Task: estimate the evGW0@r²SCAN result for a nanosheet of TeSe2 (C2/m) (1 layer).
Answer: calculated E_g (direct) 3.228 eV

Q: What does PET-OMat-S (machine-learned potential) give for the MoRh (110) surface (P4/mmm) (9.6 Å film)?
A: The surface energy per unit area is 2.74 J m-2.

Task: estimate the PET-MAD-S 1.6 (machine-learned potential) result for a Si(In) center (site 5 of 5) in In5AlAs6 (Pm) (1 in 10).
Answer: substitution energy 0.86 eV

Q: What does optB88-vdW give for a (100) film of AuCu2In4 (about 11 Å thick (on the ordered crystal's own axes), with Sn for the outermost In)?
A: The work function is 4.53 eV.

Q: What does r2SCAN give for the ScBiO3 (001) surface (P21/c) (3.8 Å film)?
A: The IP is 6.20 eV.

Task: estimate the HSE06 result for the Y2CoAl (110) surface (P4/mmm) (4.8 Å film).
Answer: DOS within ~0.2 eV of E_F 0.432 states/eV per atom and highest spin magnetic moment among all atomic sites 1.927 μB

Q: What does PET-MAD-S 1.6 (machine-learned potential) give for Cs4H3Br (Pmmm)?
A: The formation enthalpy is -0.69 eV atom⁻¹.

Q: What does PBEsol+DMFT give for CaRh2Ge2 (I4/mmm)?
A: The largest lasting magnetic moment of any d shell in the paramagnetic regime is 0.047 μB, the largest instantaneous d-shell magnetic moment is 1.160 μB and the QP mass enhancement is 1.057.